Calculated properties

formula, space group, case, theory, remark, result
TiPdNiAl(1 1 0) slab, F-43m, 12.8 Å thin film, vdW-DF3-opt1, doubtful: it includes the strain energy of another functional's geometry, surface energy per unit area 1.85 J/m^2
CuF3, -, "O dopant on a F site in a sheet, 1 out of 24", r2SCAN+D4, doubtful, electron affinity 8.41 eV
ordered CaMg0.5Zn1.5, P63/mmc, "Ag dopant on a Mg site, 1 out of 6", SG4, doubtful: it includes the strain energy of another functional's geometry, energy of substitution -0.36 eV
HfZr2S2Te3Se, Cm, -, optB88-vdW, doubtful: it includes the strain energy of another functional's geometry, mixing energy relative to HfZr2S2Se4 and HfZr2S2Te4 in the Cm structure 2.546 meV atom⁻¹
IrCuAl2, Cmme, -, DFT (PBEsol), -, density of electronic states g(E) within roughly 0.2 eV on either side of the Fermi level 0.082 states/eV per atom
RbCo2Se2, I4/mmm, "Te dopant on a Se site, 1 out of 10", PET-OMat-S (machine-learned potential), -, energy of substitution 0.54 eV
InGeTe3, R-3, "isolated sheet, 1 monolayer", HSE06+D3, -, calculated band-gap energy 1.61 eV
ordered MoS0.75Se0.5Te0.75, Pm, "neutral O at an interstitial site, 24-atom host supercell, chemical potentials taken from the elemental phases", DFT (PBEsol), doubtful: it includes the strain energy of another functional's geometry, ΔEf 0.50 eV
Zr2ZnSi(0 1 0) slab, Amm2, 7.6 Å thin film, r2SCAN+D3(BJ), -, work function φ 3.84 eV
L12 NbRu3, Pm-3m, -, r2SCAN+D3(BJ), -, density of electronic states g(E) within roughly 0.4 eV on either side of the Fermi level 1.039 states/eV per atom
Ta5Cu4Ge4, P-1, -, r2SCAN meta-GGA, -, unit cell dimension a 3.666 Å; cell parameter along the b axis 7.475 Å; unit-cell edge length c 7.476 Å
Hf2PtNiSi2(11-20) slab, R3m, 6.3 Å thin film, HSE12s, doubtful: it includes the strain energy of another functional's geometry, surface energy per unit area 2.39 J/m^2
Co4NiCu(11-20) slab, P3m1, 4.9 Å thin film, DFT (PBEsol), -, mean nearest-neighbour (NN) spacing 2.360 Å; film thickness (nucleus to nucleus) 3.640 Å; minimum interatomic distance 2.318 Å
Mn2Co3Si, Cmmm, "Ge dopant on a Si site, 1 out of 6", r2SCAN meta-GGA, -, density of electronic states g(E) within roughly 0.4 eV on either side of the Fermi level 0.589 states/eV per atom; spin polarisation near the Fermi level 42.58 %; net spin magnetization integrated over the cell 54.99 Bohr magnetons; largest atomic spin magnetic moment 3.373 Bohr magnetons
Ag2SnSeTe2, Cm, "Cu dopant on an Ag site, 1 out of 12", DFT (PBEsol), -, unit cell dimension a 7.551 Å; cell parameter along the b axis 13.31 Å; unit-cell edge length c 7.198 Å; average bond length at the dopant site (4 nearest neighbors) 2.523 Å; per-atom volume change ΔV/V0 -1.251 %
AlSe, Cmcm, -, r2SCAN+D3(BJ), -, hole effective mass (harmonic mean over directions) 0.495 m₀
Co2NiTe6, P-31m, "isolated sheet, 2-layer", HSE06 hybrid DFT, -, calculated band-gap energy 0.00 eV
orthorhombic LaTiO3, Pnma, "(100) surface, 11.2 Å film", HSE06 hybrid DFT, doubtful: it includes the strain energy of another functional's geometry, surface energy per unit area 0.98 J/m^2
MgSn5(10-10) slab, P-62m, 4.9 Å thin film, r2SCAN meta-GGA, doubtful, density of electronic states g(E) within roughly 0.2 eV on either side of the Fermi level 0.730 states/eV per atom
RhAsP(0 0 1) slab, P21/c, 8.2 Å thin film, r2SCAN meta-GGA, -, surface energy per unit area 1.25 J/m^2
Sc2InAlC, P4/mmm, "Zn substituting for In, 25% Zn", r2SCAN+rVV10, -, density of electronic states g(E) within roughly 0.4 eV on either side of the Fermi level 0.299 states/eV per atom
LiCrSe2(10-10) slab, P-3m1, 9.5 Å thin film, LDA+U, doubtful: it includes the strain energy of another functional's geometry, surface energy per unit area 0.82 J/m^2
Hf2FeIn(1 1 0) slab, P4/mmm, 8.6 Å thin film, DFT (PBEsol), -, density of electronic states g(E) within roughly 0.2 eV on either side of the Fermi level 0.864 states/eV per atom
Ru2Co3Ni5, P3m1, "Ir substituting for Co (site 2 of 3), 16.7% Ir", DFT (PBEsol), -, density of electronic states g(E) within roughly 0.4 eV on either side of the Fermi level 1.289 states/eV per atom; spin polarisation near the Fermi level -35.91 %; net spin magnetization integrated over the cell 13.17 Bohr magnetons; largest atomic spin magnetic moment 1.789 Bohr magnetons